Computed values

crystal & symmetry & case & theory & remark & result \\
\hline
BaCaMnO4 & I4mm & +1.5% uniaxial strain along [001], other dimensions held & HSE & - & largest local magnetic moment (spin contribution) 2.709 Bohr magnetons \\
NaYCo4O8 & F-43m & - & GGA-PBEsol & doubtful & directionally averaged hole effective mass (harmonic mean) 5.401 m_0 \\
Sb$_{3}$AuO$_{6}$ & P2/m & - & r²SCAN & doubtful: it includes the strain energy of another functional's geometry & ΔE$_{f}$ -0.97 eV per atom \\
Na$_{2}$TlNbO$_{4}$ & I-42m & under biaxial strain of +2% in the (110) plane & MACE-MPA-0+D3(BJ) (machine-learned potential) & - & average volume per atom 17.1 Å3/atom \\
Hf$_{2}$MnPt$_{9}$ & P4/mmm & (110)-layered antiferromagnetic order & HSE & - & net magnetization 0.00 Bohr magnetons per atom \\
CdMnTe2 & R3m & - & PBE0 & not the ground state & net magnetization 1.25 Bohr magnetons per atom \\
HgMg$_{3}$S$_{3}$Te & P3m1 & - & HSE & - & calculated bandgap 0.96 eV \\
molybdenum monocarbide & P-6m2 & in the unit cell of VC & r²SCAN & - & bulk modulus B$_{0}$ 564 GPa \\
Cd$_{2}$HgZnTe$_{4}$ & Cm & +3% [001]/[010] shear strain & GGA-PBEsol & doubtful: the gap is so narrow that the bands may be inverted & CBM effective mass 0.03 m_0 \\
HfPd & P4/nmm & - & GGA-PBEsol & - & average volume per atom 17.7 Å3/atom \\
Mn$_{2}$RuAuSb$_{2}$ & P-4m2 & [110] axis strained uniaxially by +2% & r²SCAN & - & average volume per atom 20.3 Å3/atom \\
CsKP$_{3}$ & Fmmm & - & GGA-PBEsol & without LO-TO splitting & maximum zone-center phonon frequency (no LO-TO splitting) 510 cm-1 \\